First-principles data

At the optB86b-vdW level, triclinic InGaAs2O8 in P-1 (remark: doubtful: it includes the strain energy of another functional's geometry) shows a ΔH_f of -1.53 eV atom⁻¹.
According to r²SCAN, Ga4InSb5 in Imm2 has a ΔH_f of -0.22 eV atom⁻¹.
According to LDA, tetragonal Sc4AgAl3 in I4/mmm has a ΔH_f of -0.44 eV atom⁻¹.
According to LDA, rhombohedral ZrSn5N8 in R-3m has a ΔH_f of -0.38 eV atom⁻¹.
At the BEEF-vdW level, tetragonal Pt4Pd3In in I4/mmm shows a ΔH_f of -0.21 eV atom⁻¹.
According to HSE06, Mg5S4Te in I-4m2 has a ΔH_f of -1.41 eV atom⁻¹.
At the N12 level, orthorhombic BaZn3O4 in Cmmm shows a ΔH_f of -1.51 eV atom⁻¹.
According to LDA, triclinic CdSc2SeTe3 in P1 has a ΔH_f of -0.80 eV atom⁻¹.
At the r2SCAN+D3(BJ) level, tetragonal Ga3N2P in I-4m2 shows a ΔH_f of -0.43 eV atom⁻¹.
According to PBEsol, trigonal Cd3Hg5S6Se2 in P3m1 has a ΔH_f of -0.35 eV atom⁻¹.
According to HSE06, tetragonal BaAu3Ge in I4mm (remark: doubtful: it includes the strain energy of another functional's geometry) has a ΔH_f of -0.50 eV atom⁻¹.
According to r²SCAN, orthorhombic La2Cd4Zn2GaSn in C222 has a ΔH_f of -0.34 eV atom⁻¹.
According to HSE06, monoclinic CsLiCd3O4 in Cm has a ΔH_f of -1.19 eV atom⁻¹.
At the LDA+SOC level, monoclinic Mg2LiAlSe4 in Cm (remark: doubtful: it includes the strain energy of another functional's geometry) shows a ΔH_f of -1.12 eV atom⁻¹.
At the LDA level, tetragonal Ag2AlSn in P4/mmm shows a ΔH_f of 0.05 eV atom⁻¹.
According to SG4, orthorhombic Ba3SnS4 in Pmm2 (remark: doubtful: it includes the strain energy of another functional's geometry) has a ΔH_f of -1.63 eV atom⁻¹.
At the PET-OMat-S (machine-learned potential) level, orthorhombic SrLaAgSeTe2 in Cmcm shows a ΔH_f of -1.38 eV atom⁻¹.
According to LDA, cubic LiRhO2 in Fd-3m (remark: doubtful: it includes the strain energy of another functional's geometry) has a ΔH_f of -1.43 eV atom⁻¹.
According to LDA, cubic TaNi2 in Fd-3m (remark: doubtful: it includes the strain energy of another functional's geometry) has a ΔH_f of -0.27 eV atom⁻¹.
At the HSE06 level, CaYRh2 in P4/mmm (remark: doubtful: it includes the strain energy of another functional's geometry) shows a ΔH_f of -0.76 eV atom⁻¹.
At the MACE-MPA-0 (machine-learned potential) level, cubic YbPdCu4 in F-43m shows a ΔH_f of -0.35 eV atom⁻¹.
According to WC, tetragonal HfZrZn2Cu2Al2 in P-4m2 has a ΔH_f of -0.28 eV atom⁻¹.
At the SevenNet-l3i5 (machine-learned potential) level, TiCu3Ga4 in P4/mmm shows a ΔH_f of -0.16 eV atom⁻¹.
At the HSE06 level, trigonal InGaP2 in P3m1 shows a ΔH_f of -0.38 eV atom⁻¹.